First-principles data

- *Al(C<sub>2</sub>H<sub>5</sub>)<sub>2</sub>Cl → *Al(C<sub>2</sub>H<sub>5</sub>)<sub>2</sub> + *Cl on the Al/Rh-terminated RhAl(110) facet: rev-vdW-DF2 (remark: this method puts whole depositions too far uphill) reaction energy (each species adsorbed separately) 0.07 eV
- CH<sub>2</sub>CHCH<sub>2</sub> adsorbed on δ-Ni<sub>2</sub>Si(100) (b < a < c setting) with Ni termination: RPBE//rev-vdW-DF2 (remark: the same calculation in rev-vdW-DF2 missed its lab check) formation energy (against CH4(g) and H2(g)) 2.94 eV